Calculated properties

The reaction O-H* + Hf(NMe2)4 → O-Hf(NMe2)3* + HNMe2 (Hf(NMe2)4 = tetrakis(dimethylamido)hafnium) at a full inhibitor layer of iodoethane (bound by EtI → C2H5* + I*; 1.7 per nm²) on amorphous HfO2 with 6.7 OH per 100 Å² of surface (simulation cell cross-section 1.19 nm²) was studied in r2SCAN+rVV10 (remark: one patch of a glass that a learned potential made; other bonds change too), where its qB(reacting O, TS) from Bader charge analysis equals -1.35 e, its qB(reacting H, TS) from Bader charge analysis equals 0.56 e, its qB(reacting Hf, TS) from Bader charge analysis equals 2.49 e and its qB(reacting N, TS) from Bader charge analysis equals -1.25 e. The reaction [C5H13O2Si]* + Mo(cht)(CO)3 → [C5H13O2Si]Mo(cht)(CO)2* + CO (Mo(cht)(CO)3 = tricarbonyl(cycloheptatriene)molybdenum) at a full inhibitor layer of trimethoxy(propyl)silane (bound by Si(nPr)(OMe)3 + H* → SiC5H13O2* + CH4O; 2.8 per nm²) on amorphous SiO2 with 4.1 OH per nm² (1.45 nm² cell) was studied in r2SCAN+rVV10 (remark: an unconfirmed saddle; one patch of a glass that a learned potential made; the slab has a lower form), where its qB(reacting O, TS) from Bader charge analysis equals -1.41 e, its qB(reacting Mo, TS) from Bader charge analysis equals 1.38 e and its qB(reacting C, TS) from Bader charge analysis equals 1.11 e. The reaction O-[C3H9Si]* + Mo(NMe2)4 → O-Mo(NMe2)3* + [C3H9Si]NMe2 (Mo(NMe2)4 = tetrakis(dimethylamido)molybdenum) at a full inhibitor layer of (dimethylamino)trimethylsilane (bound by SiMe3(NMe2) + H* → SiC3H9* + C2H7N; 2.7 per nm²) on amorphous Al2O3 with 7.2 OH per 100 Å² of surface (simulation cell cross-section 1.11 nm²) was studied in r2SCAN+rVV10 (remark: one patch of a glass that a learned potential made; the slab has a lower form), where its qB(reacting O, TS) from Bader charge analysis equals -1.65 e, its qB(reacting Si, TS) from Bader charge analysis equals 2.99 e, its qB(reacting Mo, TS) from Bader charge analysis equals 1.90 e and its qB(reacting N, TS) from Bader charge analysis equals -1.20 e.